gas-phase dissociative ionization e⁻ + ZnMe(NSi2H6) → Zn(NSi2H6)⁺ + CH3 + 2 e⁻; B2GP-PLYP-D3(BJ)//ωB97X-D3(BJ) (remark: not checked against measurements); 0 K thermochemical threshold energy 11.28 eV
wurtzite GaN with In on 16.7% of the cation sites, (0001) film at +1% biaxial strain, one quasi-random Ga40In8N48 cell, single domain; r2SCAN (remark: not checked against measurements); second-order elastic constant C11 313 GPa; second-order elastic constant C12 114 GPa; second-order elastic constant C13 92 GPa; second-order elastic constant C33 338 GPa; second-order elastic constant C44 88 GPa
Si dangling bond (backed by three O) with added NH2 near the interface of SiO2 on the polar faces of 4H-SiC, 4.6 Å inside the amorphous SiO₂ layer from interface 1, which it forms with the Si face ((0001)) of 4H-SiC; HISS (remark: one site in one model; the site was built around H, so may be tight; a lower structure may be missing; not checked against measurements); dissociation energy into the defect plus a free NH₂ radical (positive if bound), charge 0 conserved 4.98 eV; binding energy (positive if bound) relative to a free NH2 radical (Fermi level at the VBM of 4H-SiC) 2.57 eV; binding energy (positive if bound) relative to a free NH2 radical (Fermi level at mid-gap of 4H-SiC) 4.41 eV; binding energy (positive if bound) relative to a free NH2 radical (Fermi level at the CBM of 4H-SiC) 4.93 eV
tetragonal copper dialuminide (I4/mcm), free-standing (110) slab, 0.99 nm thick,, 9 atomic planes, both surfaces truncated at the Al plane 1.35 Å above the next Al plane, ordered array of 4.9 N adatoms per nm² on the upper surface; PBEsol on rescaled r²SCAN geometries (remark: not checked against measurements); E_ads per N atom (vs. ½ N₂, negative = exothermic, ZPE excluded) -0.85 eV
clean Si(001)-(2×1) under −3.0% biaxial strain, reaction In (adatom) + Si (top layer) → In (top layer) + Si (adatom) (an adatom's exchange into the top layer), surface supercell of 2.22 nm²; r²SCAN+rVV10 (remark: not checked against measurements); energy of reaction 1.17 eV
amorphous Ga-Zn oxide (Ga:Zn = 1:1), O atom (bonded to 1 Ga and 3 Zn; 2.87 Å from the defect) at an O vacancy holding one H (charge -1; as H on metal; the missing O was bonded to 2 Ga and 1 Zn; nearest metals Ga at 1.9 Å, Zn at 1.9 Å, Ga at 2.4 Å, Zn at 3.2 Å and Ga at 3.3 Å); r2SCAN (remark: such values missed their lab check; a learned potential made the glass; metals trap two of the electrons, and in HSE06 such forms are almost never as stable as charge +1); C_Q(¹⁷O) 3.24 MHz; η_Q 0.83
Al₂O₃ on (0001) Al₀.₂₅Ga₀.₇₅N, O atom (bonded to 3 Al at 1.80 to 1.89 Å; 2.6 Å from the defect's centre; 1.2 Å into the amorphous Al2O3 from the interface at the N face (000-1) of Al0.25Ga0.75N) at an O vacancy (charge +2; 2.9 Å into the amorphous Al2O3 from the interface at the N face (000-1) of Al0.25Ga0.75N) in a stack; PBEsol ΔSCF on HSE06 geometries (remark: atoms' shifts narrowly missed their lab check; one small model of the interface; the glass has partly ordered; includes a wider rearrangement of the stack; atoms move off their sites); O 1s chemical shift from the average binding energy in the bulk-like region of the amorphous Al₂O₃ in the absence of the defect 1.50 eV; O 1s binding energy shift due to initial-state effects, relative to the line averaged over the interior of the amorphous Al₂O₃ before the defect is introduced 1.68 eV; final-state term in ΔE_B(O 1s), taking the interior mean of the defect-free amorphous Al₂O₃ as zero -0.18 eV
W-for-Ga substitution with extra F near the interface of a-SiO₂ capping a-InGaZnO₄ (model 2), at a depth of 6.8 Å in amorphous InGaZnO₄ from interface 1; HISS (remark: one site in one model; includes a wider rearrangement of the stack; not checked against measurements); E_bind of F (isolated-atom reference, positive = stable against loss of the atom), E_F at the amorphous InGaZnO₄ VBM 1.18 eV; binding energy of F relative to a free F atom (positive if bound), Fermi level at midgap of amorphous InGaZnO₄ 2.96 eV; F binding energy with E_F at the conduction band edge of a-InGaZnO₄ (free-atom reference, positive = bound) 4.74 eV
amorphous SiO2 with 4.1 OH per nm², reaction O-[C8H11O2Si]* + MoCl5 → O-MoCl4* + [C8H11O2Si]Cl at a full inhibitor layer of trimethoxy(phenyl)silane (bound by SiPh(OMe)3 + H* → SiC8H11O2* + CH4O; 2.1 per nm²), 1.45 nm² cell; HSE06-D3(BJ)//r²SCAN+rVV10 (remark: not checked against measurements; an unconfirmed saddle; one patch of a glass that a learned potential made; the slab has a lower form); transition-state energy relative to the separated reactants 1.50 eV; activation barrier from the adsorbed state 2.31 eV
acac_ad + H₂O_ad → Hacac_ad + OH_ad on the (211) surface of Rh, Hacac: acetylacetone (enol), acac: acetylacetonate; r²SCAN+rVV10//rev-vdW-DF2 (remark: not checked against measurements; the slab's lower magnetic state isn't used); energy of reaction with all species adsorbed separately -0.24 eV
cubic trinickel silicide (Pm3̄m), point defect V_Ni; r2SCAN; relaxation volume in a 216-site supercell -3.4 Å^3; vacancy-to-nearest-Ni distance 2.40 Å
freestanding (101)-oriented ZrO₂ thin film 8 cation layers thick, cut from the ferroelectric orthorhombic Pca2_1 phase, polar direction c, 37 Å² surface cell with 1 F⁻ attached to the positive face and 1 O exchanged for F on the negative face; one-shot HSE06 on r²SCAN+rVV10 orbitals and geometries (remark: this method missed its lab check; the k-mesh can miss a band edge); ionization energy from the bulk VBM at the positive polar surface 7.63 eV; E_vac − E_VBM(bulk) at the negative polar surface 8.31 eV
Ga₂O₃ in the amorphous phase, O atom (bonded to 3 Ga; 2.85 Å from the defect) at an O vacancy (charge 0; the missing O was bonded to 3 Ga; nearest metals Ga at 1.5 Å, Ga at 1.7 Å, Ga at 2.2 Å, Ga at 3.3 Å and Ga at 3.5 Å); r2SCAN (remark: not checked against measurements; a learned potential made the glass; with the core hole its sign may differ); initial-state O 1s core-level binding energy shift relative to the O average in the defect-free film 0.04 eV; O 1s binding energy shift without final-state effects, relative to the same atom in the absence of the defect 0.00 eV
tetragonal ordered Ge₀.₂₅Si₀.₇₅ (P4̄m2), point defect I_Ge, ordered compound, μ_i set to the pure elements; HSE06 (remark: not checked against measurements); formation energy with the Fermi level at midgap 3.73 eV; lowest-formation-energy charge state at midgap 1 e; formation energy at the VBM for charge state +2 2.98 eV; formation energy at the VBM for charge state +1 3.27 eV; formation energy at the VBM for charge state 0 4.09 eV
one Ga atom on free-standing monolayer 1T-HfSe2 with one Se vacancy in the upper face; RPBE on r²SCAN+rVV10 geometries (remark: the same calculation in r2SCAN+rVV10 missed its lab check); E_bind at the most favourable binding site, free-atom reference, positive when bound 1.67 eV; saddle-point energy for permeation relative to the free atom 0.43 eV; ΔE_min (ref. adatom on pristine sheet) 0.12 eV; relative energy of the pass-through transition state (zero: adatom on pristine sheet) 2.21 eV
gas-phase bond fission of C₂H₅Br yielding CH₂BrCH₂ + H, parent molecule: bromoethane; CCSD(T)//ωB97X-D3(BJ) (remark: not checked against measurements); ΔE_diss(0 K) 4.23 eV